Formula; Symmetry; System; Theory; Remark; Conduction band minimum below the vacuum level [eV]
KSrRhH6; F-43m; (110) surface, 5.4 Å film; rev-vdW-DF2; -; 1.9
YF3; P-3c1; (0001) surface, 3.5 Å film; r²SCAN; -; 1.8
Sr2GeO4; Fddd; (010) surface, 5.2 Å film; r²SCAN; -; 2.3
(010) yttrium niobate surface; P2/c; t_film = 16.2 Å; GGA-PBEsol; -; 4.0
InGa3Al2N6; C2; (100) surface, 9.6 Å film; HISS+SOC; -; 3.5
(101) Ba3In2O4S2 surface; I4/mmm; t_film = 12.7 Å; HISS; -; 3.5
(11-20) CdZn4Se2Te3 surface; R3m; t_film = 4.2 Å; r²SCAN; -; 3.0
WMoS4; Pc; nanosheet, 1-layer; LDA; -; 4.3
(001) BaSn2Te3 surface; C2/c; t_film = 8.7 Å; r²SCAN; -; 3.3
(001) Na2HgF4 surface; C2/m; t_film = 15.3 Å; GGA-PBEsol; -; 4.1
(110) BaSn2O3 surface; C2/c; t_film = 15.0 Å; r2SCAN+D3(BJ); -; 3.3
(100) tetragonal potassium borohydride surface; -; t_film = 11.6 Å; r²SCAN; -; 0.6
GaAlSe3; C2/m; nanosheet, 1-layer; PBEsol+D3(BJ); -; 4.4
(110) MgSn2Sb2 surface; Cmc21; t_film = 9.1 Å; GGA-PBEsol; -; 4.0
(100) RbMoPO5Cl surface; P4/nmm; t_film = 9.7 Å; GGA-PBEsol; -; 4.5
(010) Pb5SnTe6 surface; C2/m; t_film = 13.6 Å; r²SCAN; -; 3.7
(100) KCd2F5 surface; Immm; t_film = 3.5 Å; HISS; -; 2.4
SrSiO3; Pna21; (010) surface, 5.6 Å film; LDA; -; 1.1
(110) InSnI3 surface; C2/m; t_film = 4.3 Å; SOGGA; -; 3.3
(100) CdZn4SSe4 surface; I-4m2; t_film = 6.0 Å; GGA-PBEsol; -; 3.8
MgMoF6; C2/m; nanosheet, 1-layer; HLE16; -; 9.0
(100) MgHgSe2 surface; Pna21; t_film = 11.1 Å; r²SCAN; -; 4.3
(010) Ba2MgAl2As4 surface; C2/m; t_film = 8.1 Å; LDA; -; 3.5
(11-20) Sc2PBi surface; R-3m; t_film = 3.8 Å; HISS; doubtful: this k-mesh is coarse for a metal; 3.7
Cs2NaScH6; -; (110) surface slab, thickness t ≈ 9 Å; GGA-PBEsol; -; 2.5
Sc2Zn2O5; P-3m1; (10-10) surface, 8.3 Å film; GGA-PBEsol; -; 4.0
arsenic(III) oxide; -; Si-for-As substitution (site 2 of 2) in a sheet, 1 in every 8 substituted; GGA-PBEsol; doubtful; 3.3
(010) ScPdP surface; Pnma; t_film = 7.6 Å; BLYP; -; 3.5
(100) TbAgTe2 surface; P-421m; t_film = 6.9 Å; GGA-PBEsol; not the ground state; 5.1
(100) CsHSe surface; P21/m; t_film = 9.5 Å; r2SCAN+SOC; -; 1.2
(010) SnGe4Si surface; Cm; 6.1 Å layer with hydrogen surface passivation; r²SCAN; -; 3.2
AuHS; Aem2; nanosheet, 1-layer; LDA; -; 2.9